Calculated properties

CuCl + GeH4 → CuH + GeH3Cl (gas-phase ligand exchange) by PBE0-D3(BJ)//ωB97X-D3(BJ) (remark: not checked against measurements; the saddle lies below the separated products) -> activation enthalpy ΔH‡ at 298 K for the singlet pathway from isolated reactants 5.5 kJ/mol
gaseous Co(EtCp)Cl by ωB97X-D3(BJ) -> total dipole moment 3.80 D
V(110)/wz-GaN(0001)/V(110) heterostructure under short-circuit conditions, 8 cation planes thick, bcc V strained to fit the film, single domain, planes counted from the interface that the polarization points away from by r²SCAN+rVV10 (remark: not checked against measurements; an interface reacted) -> out-of-plane polar cation–anion displacement in cation layer 1 1.52 Å, out-of-plane polar cation–anion displacement in cation layer 2 0.65 Å, out-of-plane polar cation–anion displacement in cation layer 3 0.65 Å, out-of-plane polar cation–anion displacement in cation layer 4 0.65 Å, out-of-plane polar cation–anion displacement in cation layer 5 0.65 Å, out-of-plane polar cation–anion displacement in cation layer 6 0.65 Å
HfZrO4 in Pc, Y on Zr's site next to interstitial H, net spin 1 μB at charge -1 and 0 μB at charge -2, in a metastable form at charge -2 by HISS (remark: one charge is never the lowest (negative U)) -> total mass-weighted distortion ΔQ (-1/-2) 6.39 amu^½ Å, largest shift in atomic position between the relaxed -1 and -2 charge states 0.74 Å
adsorbed CHCHCH splitting into adsorbed C2H2 and CH on the C54-TiSi2(131) slab (Si/Ti-terminated, axes a < b < c) by r²SCAN+rVV10//rev-vdW-DF2 (remark: not checked against measurements) -> ΔE_rxn (species adsorbed separately) -0.16 eV
monoclinic ZrO2 in P21/c, Mn on Zr's site, charge -2, spin 5/2, about C1 symmetry, nucleus: O with 3 Zr at 2.10 to 2.19 Å and 1 Mn at 2.45 Å, 2.45 Å from the atom with the most spin by r²SCAN on HSE06 geometries -> eQV_zz/h at the ¹⁷O nucleus 1.30 MHz, spin density integrated over the atom's Voronoi cell 0.031 electrons
bare, unpassivated (0001) surface of the α polymorph of Al2O3, N atom (in C2H6N; bonded to 2 C, and to Al of the surface) of reacted Ta(NMe2)5 (split into C8H24N4Ta (on Al and O) and C2H6N (on Al)), θ = 0.73 nm⁻² by r²SCAN ΔSCF on r²SCAN+rVV10 geometries (remark: not checked against measurements; other products may be lower) -> ΔBE(N 1s) referenced to N with 2 C neighbors and one Ta neighbor in gaseous Ta(NMe2)5, 5-atom average -0.88 eV, initial-state effect on the N 1s CLBE shift, referenced to N bonded to 2 C and Ta in Ta(NMe2)5 vapor, mean over 5 such atoms -0.71 eV, ΔBE_FS(N 1s) vs. N bonded to 2 C and Ta in gas-phase Ta(N(CH3)2)5, averaged over 5 such atoms -0.17 eV
boron substituting for a threefold-coordinated silicon atom bonded to three nitrogen atoms close to the interface of SiO2 on Si3N4, 6.8 Å into the a-Si3N4 from interface 1 by r2SCAN meta-GGA (remark: one site in one model; a metastable level in HSE06; the carrier is trapped on other atoms nearby; the same calculation in HSE06 missed its lab check) -> Fermi level above the amorphous Si3N4 VBM at which charge states -1 and -2 have equal formation energy 1.96 eV
reaction Mo(CH2CHCH2)Cp(CO)2* + O* → Mo(CH2CHCH2)Cp(CO)* + CO2* on Mo(321) by RPBE//rev-vdW-DF2 (remark: an adsorbate's ring lies on the surface, and has nearly left its metal; the barrier may be too low, as DFT didn't follow the whole path) -> activation energy relative to the separately adsorbed reactants 2.29 eV
4H-carborundum, Cl on the C site next to N on the C site (ClC–NC), 4H phase, net charge -1, total spin 1/2, both on carbon h sites, approximate point group C1 by r²SCAN on HSE06 geometries -> summed spin population Σρ(C) 0.30 electrons, summed spin population Σρ(Cl) 0.02 electrons, summed spin population Σρ(N) 0.00 electrons, summed spin population Σρ(Si) 0.68 electrons
amorphous indium-gallium oxide (1:2 In:Ga), O atom (bonded to 3 Ga; 2.83 Å from the defect) at an O vacancy holding one H (charge +1; as H on metal; the missing O was bonded to 2 In and 2 Ga; nearest metals Ga at 1.9 Å, In at 2.1 Å, In at 2.3 Å, Ga at 2.5 Å and Ga at 3.7 Å) by r2SCAN meta-GGA (remark: not checked against measurements; a learned potential made the glass; the structure isn't a minimum in HSE06; without the cell's charged background, about 0.2 eV higher per unit of positive charge; with the core hole its sign may differ) -> O 1s XPS binding energy shift (initial-state approximation) referenced to the mean of all O sites in the defect-free film 0.18 eV, O 1s binding energy shift in the initial-state approximation, relative to the same atom without the defect -0.04 eV
cubic magnesium monoxide in Fm-3m, cubic, B on the Mg site next to N on the O site (BMg–NO), charge 0, Cs symmetry, local vibrational mode: the 4th highest of 4, shared by the defect's B and N by r2SCAN meta-GGA (remark: its lab check passed, but had no case like this) -> harmonic frequency 774 1/cm, harmonic LVM frequency (defect nitrogen as ¹⁵N instead of ¹⁴N) 771 1/cm, harmonic LVM frequency for ¹⁰B instead of ¹¹B at the defect B site 798 1/cm
the reaction CH3CH(CH3)OH* → CH3C(CH3)OH* + H* on Rh(111) precovered with 2.5 Me-amd per nm², 1.57 nm² cell, Me-amd: N,N'-dimethylacetamidinate by harmonic transition-state theory on optB88-vdW//rev-vdW-DF2 (remark: the same calculation in rev-vdW-DF2 missed its lab check on clean surfaces' barriers; may be too fast, as any rise to the separated fragments isn't counted) -> log10 k_fwd (s⁻¹) at 200 °C 1.5, log10 k_fwd (s⁻¹) at 300 °C 3.4, log10 k_fwd (s⁻¹) at 400 °C 4.8
amorphous indium-zinc oxide (2:1 In:Zn), O atom (neighbours In at 2.11 Å (which has 6 O), In at 2.11 Å (5 O), In at 2.20 Å (6 O)), sample 4, generated by quenching, no defect introduced by HSE06 ΔSCF on r²SCAN geometries (remark: not checked against measurements; a learned potential made the glass) -> O 1s core-level shift (CLS) from the mean O binding energy in the pristine film 0.04 eV
wurtzite gallium mononitride in P63mc, hexagonal, Ca on the Ga site next to In on the Ga site (CaGa–InGa), charge 0, spin 1/2, about C1 symmetry, nucleus: Ga with 4 N at 1.92 to 1.95 Å, 1.95 Å from the atom with the most spin by DD-PBE0 on HSE06 geometries (remark: the isotropic part lacks core polarization) -> A_iso(⁶⁹Ga) -92.0 MHz, dipolar hyperfine coupling T(⁶⁹Ga) (A∥ = A_iso + 2T) 1.67 MHz
BCl3 on clean tetragonal SrTiO3(001) with an outermost TiO2 layer, adsorbed as the whole molecule, 0.83 per square nanometre by rev-vdW-DF2//r²SCAN+rVV10 (remark: not checked against measurements; the real surface's reconstruction is left out) -> ΔE_ads (negative means binding) -2.25 eV